DFT results

According to GGA-PBE, LiCaSb in P4/nmm (remark: doubtful: it includes the strain energy of another functional's geometry) has an enthalpy of formation of -0.93 eV per atom.
According to r²SCAN, AlInO₃ in R3̄c has an enthalpy of formation of -2.48 eV per atom.
According to PBE+U, MnSbO₃ in C2/m has an enthalpy of formation of -1.76 eV per atom.
At the revPBE+D3(BJ) level, AlGa₂LuSe₆ in R3 (remark: doubtful: it includes the strain energy of another functional's geometry) shows an enthalpy of formation of -0.81 eV per atom.
According to RPBE, In₂CdSiO₆ in P6̄m2 (remark: doubtful: it includes the strain energy of another functional's geometry) has an enthalpy of formation of -1.32 eV per atom.
According to WC, BiCu₂LaBa₂O₇ in Pmm2 (remark: doubtful: it includes the strain energy of another functional's geometry) has an enthalpy of formation of -1.94 eV per atom.
According to GGA-PBEsol, Al₂GaLuO₆ in Cm has an enthalpy of formation of -2.87 eV per atom.
According to GGA-PBEsol, GeTe in F-43m has an enthalpy of formation of 0.20 eV per atom. In experiments on GeTe (R3m), the formation enthalpy is -33.5 kJ/mol.
At the LDA level, hydrophilite (CaCl₂) shows an enthalpy of formation of -2.63 eV per atom. Experimentally, CaCl2 (Pnnm) has a formation enthalpy of -795 kJ/mol (298.15 K).
At the GGA-PBE level, NbYO₄ in P4̄m2 (remark: doubtful: it includes the strain energy of another functional's geometry) shows an enthalpy of formation of -2.93 eV per atom.
At the MACE-MPA-0 (machine-learned potential) level, YScO₃ in R3̄c shows an enthalpy of formation of -3.45 eV per atom.
According to LDA, In₃PAs₂ in P3m1 has an enthalpy of formation of -0.21 eV per atom.
According to r²SCAN+rVV10, Mg3ZnO4 in R-3m has an enthalpy of formation of -2.66 eV per atom.
According to GGA-PBEsol, Ge₅SeTe₄ in R3m has an enthalpy of formation of 0.06 eV per atom.
At the GGA-PBE level, CaCu5-type Cu₅La (remark: doubtful: it includes the strain energy of another functional's geometry) shows an enthalpy of formation of -0.13 eV per atom. In experiments on it, the formation enthalpy is -75.7 kJ/mol (298 K).
According to MACE-MPA-0 (machine-learned potential), NbIr3 in Pm-3m has an enthalpy of formation of -0.59 eV per atom.